Computed values

Calculations on a disordered solid solution of LaTiₓY₁₋ₓO₃ (x = 0.25) [Pnma, no. 62] with r2SCAN+U yield a mixing energy of 21.1 meV/atom, an interaction parameter of 0.563 eV per shared site, a net spin moment of 0.00 μB/atom, a density of 6.03 g/cm³ and a volume above Vegard's law of 0.3 %.

Calculations on a random alloy of Pb0.867Zn0.133Te [Fm-3m] with r2SCAN+rVV10 yield a mixing energy of 11.6 meV/atom, an interaction parameter of 0.201 eV per shared site, a density of 7.86 g/cm³ and a volume above Vegard's law of 2.6 %.

Calculations on a disordered solid solution of BaₓSr₁₋ₓO (x = 0.892) [Fm-3m, no. 225] with r2SCAN meta-GGA yield a mixing energy of 8.9 meV/atom, an interaction parameter of 0.184 eV per shared site, a density of 5.89 g/cm³ and a volume above Vegard's law of 0.1 %.

Calculations on a random alloy of Lu0.875Y0.125VO3 [Pnma] with r2SCAN+U yield a mixing energy of 0.6 meV/atom, an interaction parameter of 0.028 eV per shared site, a net spin moment of 0.40 μB/atom, a density of 7.95 g/cm³ and a volume above Vegard's law of 0.0 %.